Computed values

- hydrogen interstitial (H_i) in the vicinity of the Si(001)–SiO2 interface (structural model 2), d = 0.4 Å into Si from interface 2, 2-fold Si coordination for q = +1, 1-fold for q = -1: HSE06 (remark: one site in one model; this method missed its lab check) isotropic HFCC (29Si) of the atom with the largest spin population, charge state 0 -295.4 MHz
- vacant N site near the interface of SiO2 on Si3N4, a-Si3N4 side, 4.6 Å from interface 1, site with 3 Si nearest neighbors: HSE06 (remark: one site in one model; this method missed its lab check) isotropic HFCC (29Si) of the atom with the largest spin population, charge state 0 -1085.4 MHz